First-principles data

CoLa2MgO6 (R-3) was studied in r²SCAN+U, where its shear modulus equals 70.8 GPa, its Young's modulus equals 186 GPa, its Poisson ratio equals 0.31, its density equals 6.62 g/cm³, its hydrostatic bulk modulus equals 166 GPa and its universal anisotropy index equals 0.42.
Within r²SCAN, MoNiPt6 (C2/m) is found to have a shear modulus of 96.4 GPa, a Young's modulus of 257 GPa, a Poisson ratio of 0.33, a density of 18.6 g/cm³, a hydrostatic bulk modulus of 260 GPa and a universal anisotropy index of 0.51.